First-principles data

[PBEsol on rescaled r2SCAN geometries] RuAl in Pm-3m, free-standing 1.48 nm thick (110) film, 7 atomic layers (remark: functionals differ widely on its moments): maximum magnetic moment per atomic site = 0.00 μB
[PBEsol on rescaled r2SCAN geometries] NbP in I41md, free-standing 1.09 nm thick (112) film, 10 atomic layers, unlike faces with the top one Nb-terminated (remark: functionals differ widely on its moments): maximum magnetic moment per atomic site = 0.00 μB
[r²SCAN] titanium aluminide in No. 123, unsupported Ø 0.47 nm nanowire with [110] axial orientation, made, indices of the four-atom cell, 3 atoms per repeat, as Al2Ti (remark: the relaxation wasn't fully converged; magnetic here, unlike the bulk, perhaps spuriously; another spin state competes): maximum magnetic moment per atomic site = 1.41 μB, algebraically smallest magnetic moment on any atom (largest moment defined as positive) = 0.02 μB, net magnetic moment per 3-atom cell (sum of atomic moments) = 1.45 μB
[r²SCAN] TaP in I41md, free-standing 0.5 nm thick (100) film, 3 atomic layers (remark: magnetic here, unlike the bulk, perhaps spuriously): maximum magnetic moment per atomic site = 0.37 μB, algebraically smallest magnetic moment on any atom (largest moment defined as positive) = -0.05 μB, net magnetic moment per 12-atom cell (sum of atomic moments) = 0.65 μB
[RPBE on rescaled PBEsol geometries] cobalt aluminide in No. 221, unsupported Ø 0.42 nm nanowire with [111] axial orientation, made, Al3Co3 per period, 6 atoms in total: maximum magnetic moment per atomic site = 1.13 μB, algebraically smallest magnetic moment on any atom (largest moment defined as positive) = -0.05 μB, net magnetic moment per 6-atom cell (sum of atomic moments) = 3.24 μB
[RPBE on rescaled PBEsol geometries] cobalt in No. 194, unsupported Ø 1.27 nm nanowire with [2-1-10] axial orientation, made, 30-atom repeat unit: maximum magnetic moment per atomic site = 1.84 μB, algebraically smallest magnetic moment on any atom (largest moment defined as positive) = 1.62 μB, net magnetic moment per 30-atom cell (sum of atomic moments) = 51.90 μB
[RPBE on rescaled r2SCAN geometries] WC in P-6m2, free-standing 0.87 nm diameter [0001] nanowire, 16 atoms per repeat, as W8C8: maximum magnetic moment per atomic site = 0.13 μB, algebraically smallest magnetic moment on any atom (largest moment defined as positive) = -0.12 μB, net magnetic moment per 16-atom cell (sum of atomic moments) = 0.17 μB
[r²SCAN] titanium mononitride in No. 225, freestanding 3.06 nm thick membrane with (111) surface orientation, made, atomic layers: 25, termination: Ti on both faces (remark: magnetic here, unlike the bulk, perhaps spuriously): maximum magnetic moment per atomic site = 0.48 μB, algebraically smallest magnetic moment on any atom (largest moment defined as positive) = -0.12 μB, net magnetic moment per 25-atom cell (sum of atomic moments) = 0.74 μB
[PBEsol on rescaled r2SCAN geometries] titanium trialuminide in No. 139, freestanding 1.14 nm thick membrane with (112) surface orientation, made, D022 structure, 5 atomic layers (remark: functionals differ widely on its moments): maximum magnetic moment per atomic site = 0.00 μB
[r²SCAN] tantalum mononitride in No. 187, unsupported Ø 0.92 nm nanowire with [2-1-10] axial orientation, made, Ta9N9 per period, 18 atoms in total (remark: magnetic here, unlike the bulk, perhaps spuriously; functionals differ widely on its moments): maximum magnetic moment per atomic site = 0.60 μB, algebraically smallest magnetic moment on any atom (largest moment defined as positive) = -0.08 μB, net magnetic moment per 18-atom cell (sum of atomic moments) = 0.94 μB
[r²SCAN] Si in Fd-3m, cleavage through a sheet of Mg on Si sites in the (111) plane, 1.95 Mg per nm² or 1 per 4 primitive cells of the plane, neutral cell, cut between atomic planes 2.36 Å apart: max. atomic magnetic moment (rigid opening displacement δ = 1.4 Å) = 0.13 μB, max. atomic magnetic moment (rigid opening displacement δ = 2.2 Å) = 0.24 μB, largest site magnetic moment with the two halves moved rigidly far apart = 0.26 μB
[RPBE on rescaled r2SCAN geometries] rhodium metal in No. 225, freestanding 0.88 nm thick membrane with (111) surface orientation, made, 4-atomic-layer-thick film: maximum magnetic moment per atomic site = 0.00 μB
[PBEsol on rescaled r2SCAN geometries] zirconium mononitride in No. 225, unsupported Ø 0.62 nm nanowire with [111] axial orientation, made, Zr10N10 per period, 20 atoms in total: maximum magnetic moment per atomic site = 0.28 μB, algebraically smallest magnetic moment on any atom (largest moment defined as positive) = -0.06 μB, net magnetic moment per 20-atom cell (sum of atomic moments) = 0.69 μB
[r²SCAN] CoSi in P213, free-standing 1.1 nm thick (100) film, 20 atomic layers, both faces Co/Si-terminated and cut 0.87 Å above the next Co/Si layer, with 5.2 O atoms/nm² adsorbed in an ordered layer on the top face (remark: magnetic here, unlike the bulk, perhaps spuriously): maximum magnetic moment per atomic site = 0.95 μB, algebraically smallest magnetic moment on any atom (largest moment defined as positive) = -0.90 μB, net magnetic moment per 21-atom cell (sum of atomic moments) = 1.27 μB
[PBEsol on rescaled r2SCAN geometries] Mo2N in I41/amd, free-standing 0.48 nm diameter [001] nanowire, 12 atoms per repeat, as Mo8N4: maximum magnetic moment per atomic site = 0.11 μB, algebraically smallest magnetic moment on any atom (largest moment defined as positive) = 0.01 μB, net magnetic moment per 12-atom cell (sum of atomic moments) = 0.92 μB
[r²SCAN] ruthenium metal in No. 194, freestanding 1.22 nm thick membrane with (11-20) surface orientation, made, 9-atomic-layer-thick film (remark: magnetic here, unlike the bulk, perhaps spuriously; functionals differ widely on its moments): maximum magnetic moment per atomic site = 0.98 μB, algebraically smallest magnetic moment on any atom (largest moment defined as positive) = -0.02 μB, net magnetic moment per 18-atom cell (sum of atomic moments) = 3.84 μB
[PBEsol on rescaled r2SCAN geometries] niobium arsenide in No. 109, freestanding 1.18 nm thick membrane with (001) surface orientation, made, 8 atomic planes, top and bottom surfaces differ, upper one terminated by Nb: maximum magnetic moment per atomic site = 0.82 μB, algebraically smallest magnetic moment on any atom (largest moment defined as positive) = -0.02 μB, net magnetic moment per 8-atom cell (sum of atomic moments) = 0.86 μB
[GGA-PBEsol] Fe in Im-3m, cleavage through a sheet of Sb on Fe sites in the (110) plane, 4.55 Sb per nm² or 1 per 4 primitive cells of the plane, neutral cell, cut between atomic planes 1.97 Å apart: max. atomic magnetic moment (rigid opening displacement δ = 2.2 Å) = 2.57 μB, largest site magnetic moment with the two halves moved rigidly far apart = 2.56 μB
[r²SCAN] MoSi2 in I4/mmm, free-standing 0.44 nm diameter [001] nanowire, 9 atoms per repeat, as Mo3Si6 (remark: partly reconstructed from the ideal cut; magnetic here, unlike the bulk, perhaps spuriously; another spin state competes): maximum magnetic moment per atomic site = 0.70 μB, algebraically smallest magnetic moment on any atom (largest moment defined as positive) = -0.03 μB, net magnetic moment per 9-atom cell (sum of atomic moments) = 1.04 μB
[RPBE on rescaled r2SCAN geometries] Mo in Im-3m, free-standing 1.04 nm diameter [110] nanowire, 24 atoms per repeat: maximum magnetic moment per atomic site = 0.13 μB, algebraically smallest magnetic moment on any atom (largest moment defined as positive) = -0.01 μB, net magnetic moment per 24-atom cell (sum of atomic moments) = 0.56 μB
[r²SCAN] niobium trialuminide in No. 139, cleavage along the (110) plane, D022 structure, cut between atomic planes 1.35 Å apart, with Al outermost on one side and Nb and Al on the other (remark: r2SCAN probably overstates the clean faces' magnetism): max. atomic magnetic moment (rigid opening displacement δ = 1.4 Å) = 0.63 μB, max. atomic magnetic moment (rigid opening displacement δ = 1.9 Å) = 0.48 μB, max. atomic magnetic moment (rigid opening displacement δ = 3.6 Å) = 0.45 μB, largest site magnetic moment with the two halves moved rigidly far apart = 0.48 μB
[r²SCAN] titanium disilicide in No. 70, unsupported Ø 0.95 nm nanowire with [100] axial orientation, made, a shortest and c longest, Ti8Si16 per period, 24 atoms in total (remark: partly reconstructed from the ideal cut; magnetic here, unlike the bulk, perhaps spuriously; functionals differ widely on its moments; its moments gain little, and may vanish with more k-points): maximum magnetic moment per atomic site = 0.42 μB, algebraically smallest magnetic moment on any atom (largest moment defined as positive) = -0.09 μB, net magnetic moment per 24-atom cell (sum of atomic moments) = 0.62 μB
[r²SCAN] tungsten disilicide in No. 139, unsupported Ø 0.46 nm nanowire with [100] axial orientation, made, W2Si2 per period, 4 atoms in total (remark: the relaxation wasn't fully converged; magnetic here, unlike the bulk, perhaps spuriously; functionals differ widely on its moments): maximum magnetic moment per atomic site = 0.51 μB, algebraically smallest magnetic moment on any atom (largest moment defined as positive) = 0.06 μB, net magnetic moment per 4-atom cell (sum of atomic moments) = 1.14 μB
[r²SCAN] Ir in Fm-3m, free-standing 1.09 nm thick (110) film, 8 atomic layers (remark: a lower magnetic state may have been missed; magnetic here, unlike the bulk, perhaps spuriously; functionals differ widely on its moments): maximum magnetic moment per atomic site = 0.31 μB, algebraically smallest magnetic moment on any atom (largest moment defined as positive) = 0.00 μB, net magnetic moment per 8-atom cell (sum of atomic moments) = 0.98 μB